m-HfO₂, Zr–La defect pair (Zr_Hf–La_Hf), charge +1, spin 1, about C1 symmetry, nucleus: Hf with 7 O at 2.00 to 2.30 Å, 3.98 Å from the atom with the most spin
functional: HSE06
net spin on the atom (in its Voronoi cell): -0.013 electrons
net s spin on the atom (in its PAW sphere): -0.001 electrons
net d spin on the atom (in its PAW sphere): -0.013 electrons